formula & case & theory & remark & result \\
\hline
amorphous SiO2 surface bearing 4.1 OH groups per nm² & reaction O-[C5H10F3Si]* + HfCl4 → O-HfCl3* + [C5H10F3Si]Cl at a full inhibitor layer of (dimethylamino)dimethyl(3,3,3-trifluoropropyl)silane (bound by SiMe2(C2H4CF3)(NMe2) + H* → SiC5H10F3* + C2H7N; 2.1 per nm²), less one molecule per cell,, 1.45 nm² surface unit cell, gas-phase pressure of 10 Pa & transition-state theory on ωB97M-V//r2SCAN+rVV10 & not checked against measurements; one patch of a glass that a learned potential made; the slab has a lower form; with estimated vibrations & log10(k/s⁻¹) from the adsorbed state at 250 °C 1.1 \\
bare W(110) & reaction C3H7O* → C3H7* + O* at a full inhibitor layer of isopropanol (bound by iPrOH → C3H7O* + ½ H2; 4.0 per nm²), 1.48 nm² cell & transition-state theory on r2SCAN+rVV10 & this method missed its lab check on layers' densities and losses; a higher saddle may lie on the way; an unconfirmed saddle; an upper limit; its electronic state is in doubt; the loss may only thin the layer; the product can fall back, so it assumes a further step that takes 1 s; the products may lie far above their lowest places; with estimated vibrations & log10(net TOF / s⁻¹) at 150 °C, without competing reactions 6.0; log10(net TOF / s⁻¹) at 250 °C, without competing reactions 7.4; log10(net TOF / s⁻¹) at 350 °C, without competing reactions 6.8; log10(net TOF / s⁻¹) at 450 °C, without competing reactions 5.8 \\
bare Ru(0001) slab & reaction RuO4 → RuO3* + O* at a full inhibitor layer of octylphosphonic acid (bound by OctPO3H2 → PC8H18O3* + ½ H2; 5.7 per nm²), less one molecule per cell,, 1.57 nm² surface unit cell, gas-phase pressure of 10 Pa & transition-state theory on r2SCAN+rVV10 & not checked against measurements; a structure isn't fully relaxed; from a constrained structure, not a true saddle; other bonds change too; the reference layer relaxed to a lower form; the top may be a constrained point on the way into the layer; with estimated vibrations & base-10 logarithm of the reverse rate coefficient in s⁻¹ at 250 °C -9.0; log10 of the reactive uptake coefficient at 250 °C 0.0 \\
bare (100) face of TiN & reaction [C4H10N]* + MoCl5 → Cl* + [C4H10N]MoCl4* at a full inhibitor layer of butylamine (bound by BuNH2 → C4H10N* + ½ H2; 5.6 per nm²), less one molecule per cell,, 1.78 nm² surface unit cell, gas-phase pressure of 10 Pa & transition-state theory on optB88-vdW//r2SCAN+rVV10 & not checked against measurements; from a constrained structure, not a true saddle; no saddle was found; with estimated vibrations & log₁₀ of the forward reaction rate per surface site (s⁻¹) at 400 °C, back reaction ignored 4.1 \\
bare Cu(111) slab & reaction Si2Cl6 → Si2Cl5* + Cl* at a full inhibitor layer of aniline (bound by aniline → C6H6N* + ½ H2; 5.4 per nm²), less one molecule per cell,, 1.48 nm² of surface per supercell & r2SCAN+rVV10 & not checked against measurements; the inhibitors move aside, over an unknown barrier & reaction energy to the adsorbed products, relative to the separated reactants 1.17 eV \\
amorphous HfO2 surface bearing 6.7 OH groups per nm² & reaction Hf(NMe2)4 → HfC8H24N4(H)* (in which the surface's O-H bond parts, with what it took from the surface in brackets; Hf(NMe2)4 = tetrakis(dimethylamido)hafnium) at a full inhibitor layer of FC6H4NH2 (bound by FC6H4NH2 + OH* → C6H5NF* + H2O; 3.3 per nm²), 1.19 nm² surface unit cell, gas-phase pressure of 10 Pa & transition-state theory on optB88-vdW//r2SCAN+rVV10 & not checked against measurements; one patch of a glass that a learned potential made; the product can fall back, so it assumes a further step that takes 1 s; with estimated vibrations & log10(net TOF / s⁻¹) at 150 °C, without competing reactions -8.9; log10(net TOF / s⁻¹) at 250 °C, without competing reactions -11.2; log10(net TOF / s⁻¹) at 350 °C, without competing reactions -12.7 \\